Calculations on rhombohedral Li2Mg2CO (R3m) (pressurized to 6 GPa) with GGA-PBEsol yield a volume of 11 Å³ per atom.